Simulation summary

| Formula | Symmetry | Theory | c-axis resistivity scaling figure of merit (ρ0λ) [10⁻¹⁶ Ω m²] |
|---|---|---|---|
| Nb2WCN2 | P3m1 | DFT (r2SCAN) | 75.28 |